DFT results

Crystal & Symmetry & Theory & Result \\
\hline
Ag$_{2}$CdO$_{4}$ & I4$_{1}$/a & r²SCAN & in-plane (ab) electron effective mass 1.6 m_e; conduction-band effective mass along c 5.3 m_e \\
CuScF$_{5}$ & C2/c & r²SCAN & electron effective mass along an axis tilted 2 degrees from [101] 19 m_e; electron effective mass along an axis tilted 14 degrees from [10$\bar{1}$] 33 m_e \\
RbTl2PaSe4 & P2/m & r²SCAN+rVV10 & conduction-band effective mass along the [101] axis 2.1 m_e; b-axis electron effective mass 4.0 m_e \\
ordered AgGa$_{0.5}$Al$_{0.5}$O$_{2}$ & I$\bar{4}$ & r²SCAN & in-plane (ab) electron effective mass 0.31 m_e; conduction-band effective mass along c 0.32 m_e \\